Calculated properties

Compound; Symmetry; Functional; Remark; Result; measured
Fe2Na4K3S6; No. 12; r2SCAN; -; "ρ 2.30 g/cm³; formation energy ΔEcp relative to the most competing phases 15 meV/atom; cohesive energy 3.43 eV per atom"; -
CmTa4C5; No. 12; r2SCAN; -; K0 260 GPa; -
Tb2Mn2O7; Fd-3m; r²SCAN+U; -; "ρ 7.29 g/cm³; formation energy ΔEcp relative to the most competing phases -39 meV/atom"; -
chromium(II) orthosilicate (Cr2SiO4); No. 70; HSE06; -; E_f -2.4 eV per atom; -
In2AsP; No. 115; HSEsol; -; "theoretical lowest direct bandgap 0.89 eV; ρ 5.30 g/cm³; formation energy ΔEcp relative to the most competing phases 6 meV/atom"; -
HgLiCsS2; No. 119; G0W0@r²SCAN (with r²SCAN's spin-orbit coupling added); -; "theoretical direct bandgap Eg,dir (G0W0 with SOC) 2.70 eV; theoretical offset of the smallest direct gap above the band gap in G0W0 with SOC 0.00 eV"; -
Fe2BiCsO5; No. 26; r²SCAN+U; -; net magnetization 0.0 μ_B/atom; -
U2GdSbO4; No. 123; r2SCAN; -; "ρ 9.94 g/cm³; cohesive energy 6.66 eV per atom"; -
CuNaF4; No. 36; r²SCAN+rVV10; -; "ρ 3.73 g/cm³; formation energy ΔEcp relative to the most competing phases -1 meV/atom; cohesive energy 3.65 eV per atom"; -
MgBa2PoO6; No. 225; G0W0@r²SCAN (with r²SCAN's spin-orbit coupling added); -; "theoretical direct bandgap Eg,dir (G0W0 with SOC) 2.57 eV; theoretical offset of the smallest direct gap above the band gap in G0W0 with SOC 0.00 eV"; -
MoLi3Cl6; No. 157; r²SCAN+U+rVV10; the magnetic order is undecided; "maximum local magnetic moment 2.09 μ_B; volume magnetization μ0M 0.16 T; energy gain of the FM state over the most stable alternative spin configuration 0.0 meV per magnetic atom"; -
Ni5Al3; Im-3m; r2SCAN; -; "ρ 6.85 g/cm³; formation energy ΔEcp relative to the most competing phases 39 meV/atom; cohesive energy 4.78 eV per atom; density of states at the Fermi level 0.50 per eV per atom"; Ni5Al3 (Cmmm): density = 6.7 g/cm³